RPBE on r2SCAN geometries predicts that the recoil ejection of F from the surface of p(2×2)-reconstructed Si(100) slab (initially adsorbate-free, tilted dimers) with F added at a surface density of 3.4 nm⁻² (topmost F, bonded to 1 surface Si atom, initial velocity along the outward normal, 1.18 nm² supercell, T = 0 K) (remark: the same calculation in r2SCAN missed its lab check on differences between elements' cohesive energies) has a frozen-geometry removal energy E_rem of neutral F of 5.52 eV.